Calculated properties

Task: estimate the r²SCAN with HSE06 band edges result for the sodium interstitial (Na_{i}) in Al7BN8 (Cm) (ordered alloy) (remark: a lower state may be missing; the carriers may be the host's own; a further charge may be stable).
Answer: highest stable charge q 1 e and minimum stable charge state 0.00 e

Q: What does HSE06 hybrid DFT give for the copper interstitial (Cu_{i}) in wurtzite InN (P63mc) (remark: a lower state may be missing; this method missed its lab check)?
A: The highest stable charge q is 1 e and the minimum stable charge state is 0.00 e.

Task: estimate the DD-RSH-CAM result for Zr on Nb's site in ferroelectric LiNbO3 (R3c) (remark: a further charge may be stable; this method missed its lab check).
Answer: highest stable charge q 3 e and minimum stable charge state -1 e

Task: estimate the HSE06 hybrid DFT result for W on Hf's site in HfO2 (Pca21) (remark: a further charge may be stable).
Answer: highest stable charge q 2 e and minimum stable charge state -4 e

Task: estimate the r²SCAN with HSE06 band edges result for C on Sc's site in ScAl7N8 (Cm) (an ordered alloy) (remark: this method missed its lab check).
Answer: highest stable charge q 1 e and minimum stable charge state -1 e

Task: estimate the r²SCAN with HSE06 band edges result for interstitial B in diamond-cubic Ge (Fd-3m) (remark: a lower state may be missing; the guest may have taken a host atom's site; this method missed its lab check).
Answer: highest stable charge q 1 e

Q: What does HSE06 hybrid DFT give for B on O's site in Cu2O (Pn-3m)?
A: The highest stable charge q is 1 e and the minimum stable charge state is -1 e.

Task: estimate the r²SCAN with HSE06 band edges result for a cerium-on-zirconium substitution (Ce_{Zr}) in baddeleyite (ZrO2) (remark: the carriers may be the host's own; a charge may not be stable; a further charge may be stable; not checked against measurements).
Answer: highest stable charge q 2 e

Q: What does r²SCAN with HSE06 band edges give for an antimony-on-zirconium substitution (Sb_{Zr}) in zircon-type ZrSiO4 (remark: a further charge may be stable; this method missed its lab check)?
A: The highest stable charge q is 1 e and the minimum stable charge state is -1 e.

Task: estimate the DD-RSH-CAM result for C on O's site in ferroelectric LiTaO3 (R3c) (remark: a further charge may be stable).
Answer: highest stable charge q 4 e and minimum stable charge state -2 e

Task: estimate the HSE06 hybrid DFT result for a tin-on-aluminum substitution (Sn_{Al}) in zinc-blende AlAs (remark: a further charge may be stable; this method missed its lab check).
Answer: highest stable charge q 1 e and minimum stable charge state 0.00 e

Q: What does HSE06 hybrid DFT give for Ir_Mo in free-standing monolayer 2H-MoS2?
A: The highest accessible stable charge state q is 1 e and the lowest stable charge state is -1 e.

Task: estimate the DD-RSH-CAM result for a zirconium-on-molybdenum substitution (Zr_{Mo}) in 2H-MoSe2 (remark: a lower state may be missing).
Answer: highest stable charge q 0.00 e

Task: estimate the r²SCAN with HSE06 band edges result for a tungsten-on-silicon substitution (W_{Si}) in β-SiC.
Answer: highest stable charge q 2 e and minimum stable charge state 0.00 e

Q: What does DD-RSH-CAM give for a silicon-on-aluminum substitution (Si_{Al}) in CuAu-I Ga0.5Al0.5As (ordered alloy) (remark: this method missed its lab check)?
A: The highest stable charge q is 1 e and the minimum stable charge state is 0.00 e.

Q: What does HSE06 hybrid DFT give for Au on In's site in zinc-blende InAs (F-43m) (remark: a charge may not be stable; this method missed its lab check)?
A: The highest stable charge q is 0.00 e and the minimum stable charge state is -1 e.